Task: estimate the r2SCAN meta-GGA result for Ta3Mo2Os (space group Cmmm).
Answer: density 15.64 g/cm³, energy above competing phases 15 meV/atom, cohesive energy 7.57 eV/atom and states at Fermi level 0.52 per eV per atom

Q: What does r2SCAN meta-GGA give for the (211) surface plane of NiPt$_8$ (space group I4/mmm, No. 139)?
A: The surface energy is 1.94 J/m2.

Task: estimate the PBEsol+DMFT at 600 K result for Mo2N (space group I41/amd).
Answer: magnetic ions' share of the states at the poorer edge of the gap by DMFT, taken as 0 if there is no gap or a wide band sets it 0.00 %

Task: estimate the r2SCAN meta-GGA result for the (0001) surface plane of Fe$_4$AlGe (space group P3m1, No. 156) (another cut).
Answer: surface energy 1.56 J/m2

Q: What does the Wannier-Mott model (on r2SCAN's masses and permittivity) give for Ag3PSe4 (space group Pmn21) (remark: by the Wannier-Mott model)?
A: The calculated binding energy of the exciton that the optical gap counts is 0.03 eV.

Q: What does r2SCAN+U give for ferric titanate (space group C2/c, No. 15)?
A: The largest atomic moment is 3.84 μB, the magnetisation is 0.00 T and the lead of parallel spins over the best other order is -151 meV per magnetic atom.

Q: What does r2SCAN meta-GGA give for the (31$\bar{1}$) surface plane of Zn$_2$Sn$_2$SbP$_3$ (space group C2, No. 5) (remark: may be polar)?
A: The surface energy is 0.73 J/m2.

Task: estimate the r2SCAN meta-GGA result for Th$_3$MgC (space group Pm$\bar{3}$m, No. 221).
Answer: calculated band gap 0.00 eV

Task: estimate the r2SCAN+rVV10 result for Bi$_2$GeO$_5$ (space group Cmc2$_1$, No. 36).
Answer: net moment 0.00 μB/atom

Q: What does AFQMC on cohesion (with the RPA's size correction) give for Sr$_2$ZnN$_2$ (space group I4/mmm, No. 139)?
A: The cohesive energy by AFQMC is 3.541 eV per atom and the share of the cohesive energy that comes from correlation is 57 %.

Q: What does G₀W₀@r2SCAN (with r2SCAN's spin-orbit coupling added) give for chalcopyrite lithium indium telluride?
A: The calculated excess of the least direct gap over the band gap by G0W0 with spin-orbit coupling is 0.00 eV.

Task: estimate the r2SCAN meta-GGA result for CaLaPt (space group P4/mmm, No. 123).
Answer: shear modulus 21 GPa and Young's modulus 55 GPa

Task: estimate the HSE06 fit to orders result for Cu$_3$Co$_3$Te$_2$O$_{12}$ (space group I2$_1$3, No. 199) (transition: either).
Answer: Curie-Weiss temperature by the fit to orders in HSE06 -41 K

Task: estimate the diffusion Monte Carlo on cohesion (with LDA's fixed nodes, against r2SCAN+rVV10) result for K2SeBr6 (space group Fm-3m).
Answer: correction by diffusion Monte Carlo to the cohesive energy -0.17 eV per atom

Task: estimate the r2SCAN meta-GGA result for YSc$_3$O (space group P2$_1$/c, No. 14).
Answer: density 3.85 g/cm³, energy above competing phases 79 meV/atom, cohesive energy 5.02 eV/atom and states at Fermi level 0.64 per eV per atom

Q: What does r2SCAN+rVV10 give for the (31-2) surface of Fe3Ir8 (space group C2/m)?
A: The work function is 5.34 eV.

Q: What does r2SCAN meta-GGA give for CaMnSe2 (space group P3m1)?
A: The shear modulus is 16 GPa and the Young's modulus is 44 GPa.

Task: estimate the r2SCAN meta-GGA result for KBaMn4P4 (space group Cmmm).
Answer: energy of formation -0.86 eV/atom

Task: estimate the r2SCAN meta-GGA result for the (100) surface plane of gamma-triphosphorus pentanitride.
Answer: surface energy 1.23 J/m2

Q: What does r2SCAN+U give for the (100) surface of TlFeO3 (space group Pnma)?
A: The surface energy is 1.07 J/m2.

Q: What does r2SCAN+rVV10 give for TmCoBr (space group P-3m1) (remark: 4f moments left out; the magnetic order is undecided)?
A: The net moment is 0.36 μB/atom.

Task: estimate the RPBE against the same mixture relaxed again result for Sb(SH)S (space group Pnma) (compare: mixture).
Answer: energy in RPBE above the mixture of its competing phases -4 meV per atom

Q: What does r2SCAN meta-GGA give for La$_2$CuAu$_2$ (space group C2/m, No. 12)?
A: The volume is 24.7 Å³/atom.

Q: What does diffusion Monte Carlo on cohesion (with LDA's fixed nodes, against r2SCAN) give for Si$_3$As$_4$ (space group P$\bar{4}$3m, No. 215)?
A: The correction by diffusion Monte Carlo to the cohesive energy is -0.03 eV per atom.